## amorphous SiO2 with 4.1 OH per nm², reaction O-H* + O-Pd(hfac)* → (O)2Pd* + Hhfac (later ligand exchange; following O-H* + Pd(hfac)2 → O-Pd(hfac)* + Hhfac; the grafted Pd is bonded to one O and one OH of the surface), 1.45 nm² cell
HSE06-D3(BJ)//r2SCAN+rVV10 results
remark: may be largely strain; one patch of a glass that a learned potential made
calculated thin-slab band gap including surface states after the reaction and removal of any gaseous product: 2.80 eV
position of the slab's highest filled level on the vacuum scale following the reaction and release of any volatile product: -7.98 eV
lowest unoccupied orbital energy of the slab on the vacuum scale after the step, once any gaseous product has left: -5.18 eV

## H-Ge(100) surface (2×1, 1 H on each dimer atom), etch step (*Ge)2(*GeH)GeH + HBr(g) → (*Ge)(*GeH)GeHBr + *GeH (HBr breaking the Ge-Ge back bond), supercell cross-section 1.28 nm²
HSE06-D3(BJ)//r2SCAN+rVV10 results
remark: its k-points omit Γ, so the gap may be too wide
calculated gap between the highest occupied and lowest unoccupied levels of the thin slab before reaction, including surface states: 1.75 eV
vacuum-aligned HOMO level of the starting slab: -5.11 eV
vacuum-aligned LUMO level of the starting slab: -3.36 eV
calculated thin-slab band gap including surface states after the reaction step and removal of any gaseous product: 1.79 eV
highest occupied orbital energy ε_HOMO of the slab relative to E_vac (post-step, any volatile product removed): -5.44 eV
lowest unoccupied orbital energy ε_LUMO of the slab relative to E_vac (post-step, any volatile product removed): -3.65 eV

## β-Si3N4(0001) with 6.0 NH2 and 6.0 NH per nm², reaction N-H* + N-InMe2* → (N)2InMe* + CH4 (later ligand exchange; following N-H* + InMe3 → N-InMe2* + CH4; the grafted In is bonded to one N and two NH2 of the surface), 1.50 nm² cell
HSE06-D3(BJ)//r2SCAN+rVV10 results
calculated gap between the highest occupied and lowest unoccupied levels of the unreacted thin slab (surface states included): 4.28 eV
vacuum-referenced highest occupied level of the unreacted slab: -5.24 eV
E_LUMO − E_vac of the slab before reaction: -0.96 eV
calculated thin-slab E_g at the TS including surface states: 4.13 eV
calculated thin-slab band gap including surface states after the reaction and removal of any gaseous product: 4.03 eV
position of the slab's highest filled level on the vacuum scale following the reaction and release of any volatile product: -4.90 eV

## Si(111):H (1 H per top Si), etch step (*Si)3Si• + CF3I(g) → (*Si)3SiI + CF3(g) (the dangling bond taking I from CF3I), supercell cross-section 1.15 nm²
r2SCAN+rVV10 results
remark: for a side route, as the step probably has no barrier; its k-points omit Γ, so the gap may be too wide
calculated E_g of the thin slab at the TS, surface states included: 0.66 eV

## H-covered Si(001)-2×1, reaction Ga(CH3)3(g) + H* → Ga(CH3)2* + CH4(g) (exchange with a surface group; the two bonds swap partners) at a surface Ge atom next to Ge, 2.36 nm² cell
HSE06-D3(BJ)//r2SCAN+rVV10 results
remark: its k-points omit Γ, so the gap may be too wide
calculated gap between the highest occupied and lowest unoccupied levels of the unreacted thin slab (surface states included): 2.42 eV
vacuum-referenced highest occupied level of the unreacted slab: -5.61 eV
E_LUMO − E_vac of the slab before reaction: -3.19 eV
calculated thin-slab E_g at the TS including surface states: 2.41 eV
calculated thin-slab band gap including surface states after the reaction and removal of any gaseous product: 2.41 eV
position of the slab's highest filled level on the vacuum scale following the reaction and release of any volatile product: -5.44 eV

## bare monoclinic HfO2(-111), reaction AlMe2(OiPr) → AlMe(OiPr)* + Me* (dissociative adsorption), 1.31 nm² cell
r2SCAN+rVV10 results
calculated gap between the highest occupied and lowest unoccupied levels of the unreacted thin slab (surface states included): 4.52 eV
calculated thin-slab E_g at the TS including surface states: 4.03 eV
calculated band gap of the thin slab with adsorbed products (surface states included): 3.42 eV

## a-Al₂O₃ with F at an areal density of 7.2 × 10¹⁴ cm⁻², etch step *AlF + *O + HF(g) + H2O(g) → *AlF-F + *O-H + H2O(g) (HF splitting its H-F bond over AlF and O, with H2O as the proton's relay), at a site with one Al, initially bonded to F at 1.78 Å and to O at 1.80, 1.88, 1.88 and 1.88 Å, 1.11 nm² cell
HSE06-D3(BJ)//r2SCAN+rVV10 results
remark: one patch of a glass that a learned potential made; one site of one small amorphous model; the saddle covers only a later part of the step; the surface is metastable, as it has a lower form
calculated E_g of the thin slab at the TS, surface states included: 5.68 eV

## hydroxylated monoclinic ZrO2(-111), with 4.5 bridging OH per nm², reaction O-H* + AlCl3 → O-AlCl2* + HCl (first ligand exchange), 1.33 nm² cell
r2SCAN+rVV10 results
calculated gap between the highest occupied and lowest unoccupied levels of the unreacted thin slab (surface states included): 4.43 eV
calculated thin-slab band gap including surface states after the reaction and removal of any gaseous product: 4.39 eV

## bare GaSb(110), etch step *GaF + HF(g) → *GaF-F + H (on 1 Sb), where F is shared with Ga (HF splitting its H-F bond; once the site has reacted with 1 HF), 1.58 nm² cell
HSE06-D3(BJ)//r2SCAN+rVV10 results
remark: its k-points omit Γ, so the gap may be too wide
calculated gap between the highest occupied and lowest unoccupied levels of the thin slab before reaction, including surface states: 1.66 eV
vacuum-aligned HOMO level of the starting slab: -5.46 eV
vacuum-aligned LUMO level of the starting slab: -3.79 eV
calculated E_g of the thin slab at the TS, surface states included: 1.65 eV
calculated thin-slab band gap including surface states with the products adsorbed: 1.59 eV

## bixbyite In₂O₃(111) hydroxylated with 3.4 bridging OH nm⁻², etch step *In + *OH + HF(g) + NH3(g) → *In-F + H2O(g) + NH3(g) (HF turning OH into H2O, with NH3 as the proton's relay), supercell cross-section 1.78 nm²
HSE06-D3(BJ)//r2SCAN+rVV10 results
calculated gap between the highest occupied and lowest unoccupied levels of the thin slab before reaction, including surface states: 2.70 eV
vacuum-aligned HOMO level of the starting slab: -6.47 eV
vacuum-aligned LUMO level of the starting slab: -3.77 eV
calculated thin-slab band gap including surface states after the reaction step and removal of any gaseous product: 2.66 eV
highest occupied orbital energy ε_HOMO of the slab relative to E_vac (post-step, any volatile product removed): -6.56 eV
lowest unoccupied orbital energy ε_LUMO of the slab relative to E_vac (post-step, any volatile product removed): -3.90 eV